First-principles data

GaAlAs2 (P-4m2) with Si on 6.25% of the As sites (1.4×10²¹ cm⁻³), ordered alloy, periodic array of neutral dopants, at the undoped r2SCAN lattice by r2SCAN meta-GGA (remark: not checked against measurements) => mean linear lattice strain if the cell were freed 0.010 %, lattice strain along c if the cell were freed 0.038 %, lattice strain perpendicular to c if the cell were freed -0.004 %, linear lattice strain per dopant density 0.08 Å³, calculated change in the band gap from the dopants' lattice strain alone -0.002 eV
zirconium-doped TiO₂ in the anatase (I41/amd) structure (Zr on 1.56% of Ti sites, 4.6×10²⁰ Zr atoms per cm³), periodic array of neutral dopants, at the undoped r2SCAN lattice by r2SCAN meta-GGA (remark: not checked against measurements) => mean linear lattice strain if the cell were freed 0.133 %, lattice strain along c if the cell were freed 0.227 %, lattice strain perpendicular to c if the cell were freed 0.086 %, linear lattice strain per dopant density 2.91 Å³, calculated change in the band gap from the dopants' lattice strain alone 0.001 eV
AlP (F-43m) with Zn replacing 1.56% of the Al atoms (3.8×10²⁰ cm⁻³), periodic array of neutral dopants, at the undoped r2SCAN lattice by r2SCAN meta-GGA (remark: not checked against measurements) => mean linear lattice strain if the cell were freed -0.007 %, linear lattice strain per dopant density -0.18 Å³, calculated change in the band gap from the dopants' lattice strain alone 0.000 eV
O-doped 4H-SiC (P6₃mc, 1.56% of Si sites substituted, 7.6×10²⁰ cm⁻³), periodic array of neutral dopants, site beside 4 C (hexagonal), at the undoped r2SCAN lattice, site symmetry m by r2SCAN meta-GGA (remark: not checked against measurements; another form is close in energy, and other methods may prefer it) => mean linear lattice strain if the cell were freed 0.033 %, lattice strain along c if the cell were freed -0.132 %, lattice strain perpendicular to c if the cell were freed 0.116 %, linear lattice strain per dopant density 0.44 Å³, calculated change in the band gap from the dopants' lattice strain alone 0.013 eV
P6_3mc ZnO with a substitutional I_O concentration of 5.9×10²⁰ cm⁻³ (1.39% of O sites), periodic array of neutral dopants, at the undoped r2SCAN lattice by r2SCAN meta-GGA (remark: not checked against measurements) => mean linear lattice strain if the cell were freed 0.464 %, lattice strain along c if the cell were freed 0.522 %, lattice strain perpendicular to c if the cell were freed 0.435 %, linear lattice strain per dopant density 7.89 Å³, calculated change in the band gap from the dopants' lattice strain alone -0.022 eV
AlSb (F-43m) with Se replacing 3.12% of the Sb atoms (5.4×10²⁰ cm⁻³), periodic array of neutral dopants, at the undoped r2SCAN+rVV10 lattice by r2SCAN meta-GGA (remark: not checked against measurements) => mean linear lattice strain if the cell were freed -0.177 %, linear lattice strain per dopant density -3.32 Å³, calculated change in the band gap from the dopants' lattice strain alone -0.007 eV
rutile GeO2 (P42/mnm) with Ta on 6.25% of the Ge sites (2.2×10²¹ cm⁻³), periodic array of neutral dopants, at the undoped r2SCAN lattice by r2SCAN meta-GGA (remark: not checked against measurements) => mean linear lattice strain if the cell were freed 0.675 %, lattice strain along c if the cell were freed 1.144 %, lattice strain perpendicular to c if the cell were freed 0.441 %, linear lattice strain per dopant density 3.02 Å³, calculated change in the band gap from the dopants' lattice strain alone -0.313 eV
P63mc phase of AlN incorporating 3.0×10²¹ O atoms per cm³ in place of 6.25% of its N atoms, periodic array of neutral dopants, at the undoped r2SCAN lattice by r2SCAN meta-GGA (remark: not checked against measurements; rough, as the carriers share unlike valleys) => mean linear lattice strain if the cell were freed 0.323 %, lattice strain along c if the cell were freed 0.609 %, lattice strain perpendicular to c if the cell were freed 0.180 %, linear lattice strain per dopant density 1.08 Å³, calculated change in the band gap from the dopants' lattice strain alone -0.066 eV
F-doped 2H-WSe₂ (P63/mmc, 6.25% of Se sites substituted, 2.0×10²¹ cm⁻³), bulk layered crystal, periodic array of neutral dopants, at the undoped r2SCAN+rVV10 lattice, site symmetry m by r2SCAN+rVV10 (remark: not checked against measurements; another form is close in energy, and other methods may prefer it) => mean linear lattice strain if the cell were freed -0.354 %, lattice strain along c if the cell were freed -0.166 %, lattice strain perpendicular to c if the cell were freed -0.449 %, linear lattice strain per dopant density -1.76 Å³, calculated change in the band gap from the dopants' lattice strain alone -0.004 eV